At the r²SCAN+U level, PtFeSr₄O₈ (space group Cmmm) shows a Fe-site μ_spin magnitude (incl. SOC) of 3.72 μ_B, a Pt-site μ_spin magnitude (incl. SOC) of 0.19 μ_B and a net spin moment with SOC of 4.78 μB per formula unit.